Computed values

Ni$_2$Mn [No. 141], neutral Ni vacancy (VNi) by r2SCAN → total magnetic moment difference (cell with one vacancy minus perfect cell) -0.02 μ_B
GaCrO3 [C2/c] by r2SCAN → net magnetization 0.00 μB per atom
Al$_3$Os [No. 136] by r²SCAN+rVV10 → modulus of rigidity (G) 82 GPa, E 205 GPa
SrZnSe$_2$O$_6$ [No. 14] by r2SCAN → formation energy from the elements -1.63 eV atom⁻¹
Al$_4$Co [No. 65], interstitial H (H$_{\mathrm{i}}$) by r2SCAN → binding energy of a single interstitial H atom -0.31 eV, relaxation volume Ω$_{rel}$ of an interstitial hydrogen atom 2.4 Å³, difference in total cell magnetic moment (with minus without one interstitial H atom) 0.00 μ_B
ScO (scandium monoxide) [No. 59], (101) face by r2SCAN → work function φ 3.22 eV
SnSiSe4 [I-4], (110) surface by r2SCAN → ionisation energy 5.77 eV
AgCuHgGeTe4 [I-4], (213) surface by r2SCAN → surface energy per unit area 0.33 J/m^2